DFT-r2SCAN run on BN (F-43m), interstitial B, charge +3, Td symmetry finished: average distance between the defect B atom and 4 neighboring N atoms = 1.519 Å, total spin magnetic moment = 0 Bohr magnetons